Calculations on ordered TaWS3.5Se0.5 in No. 8 with rVV10 yield a density of states within about 0.4 eV of the Fermi level of 0.331 states/eV per atom. With HSE06, we obtain for a neutral missing F atom (5-fold site) in Cs2HgF5 in No. 123 (32-atom supercell) a density of states within about 0.4 eV of the Fermi level of 0.346 states/eV per atom. With r²SCAN, we obtain for a C-on-B substitution in Mg2Rh5GaB2 in No. 127 (site fraction 1/8) a density of states within about 0.4 eV of the Fermi level of 0.252 states/eV per atom. Calculations on a N-on-B substitution in Ta2Co6B in No. 225 (site fraction 1/4) with r2SCAN+rVV10 yield a density of states within about 0.4 eV of the Fermi level of 0.492 states/eV per atom, a net spin moment of the cell of 0.078 μB and a largest spin moment on one atom of 0.579 μB. Calculations on TaNbCoSi2 in No. 44 with HSE06 yield a density of states within about 0.4 eV of the Fermi level of 0.425 states/eV per atom, a shear modulus (Hill average) of 147.8 GPa, a Young's modulus (Hill average) of 367.2 GPa, an energy of mixing from Nb2CoSi2 and Ta2CoSi2 in the Immm structure of -2.055 meV/atom, a Poisson's ratio (Hill average) of 0.242 and a longitudinal speed of sound in a polycrystal of 6.811 km/s. With r2SCAN+rVV10+SOC, we obtain for a S-on-P substitution in YPt3P in No. 6 (site fraction 1/6) a density of states within about 0.4 eV of the Fermi level of 0.453 states/eV per atom. With r2SCAN+SOC, we obtain for Cd substituting for In in BaInO3 in Pm-3m (1 in 7) a density of states within about 0.4 eV of the Fermi level of 0.821 states/eV per atom. With HSE06, we obtain for neutral antisite Ni on the Mg sublattice in MgNi4As2 in No. 136 (28-atom supercell) a density of states within about 0.4 eV of the Fermi level of 0.400 states/eV per atom. With r²SCAN, we obtain for Au8Ag3Ga2 in Cmmm a density of states within about 0.4 eV of the Fermi level of 0.294 states/eV per atom. Calculations on neutral antisite Hf on the Zn sublattice in HfNi2ZnAl4 in No. 139 (32-atom supercell) with PBEsol yield a density of states within about 0.4 eV of the Fermi level of 0.418 states/eV per atom. Calculations on HfZrV2Se8 in C2/m with r2SCAN+D3(BJ) yield a density of states within about 0.4 eV of the Fermi level of 0.421 states/eV per atom and a largest spin moment on one atom of 1.458 μB. With LDA, we obtain for Mg8FePt11Pd8 in No. 8 a density of states within about 0.4 eV of the Fermi level of 0.620 states/eV per atom, a spin polarisation near the Fermi level of -12.16 % and a largest spin moment on one atom of 2.970 μB. Calculations on an Au-on-Pt substitution in L12-ordered Fe3Pt (site fraction 1/8) with BEEF-vdW yield a density of states within about 0.4 eV of the Fermi level of 1.065 states/eV per atom, a spin polarisation near the Fermi level of -61.48 %, a net spin moment of the cell of 67.81 μB and a largest spin moment on one atom of 2.739 μB. With r²SCAN, we obtain for PdPtAuZn in No. 139 a density of states within about 0.4 eV of the Fermi level of 0.327 states/eV per atom and an energy of mixing from Pd2AuZn and Pt2AuZn in the P4/mmm structure of -6.996 meV/atom. Calculations on TbTl3 in No. 221 with HSE06 (remark: not the ground state) yield a density of states within about 0.4 eV of the Fermi level of 1.184 states/eV per atom, a spin polarisation near the Fermi level of -67.91 % and a largest spin moment on one atom of 6.103 μB. With PBEsol, we obtain for As substituting for Sn in Ca2Pd4SnSi3 in P-4m2 (1 in 4) a density of states within about 0.4 eV of the Fermi level of 0.481 states/eV per atom.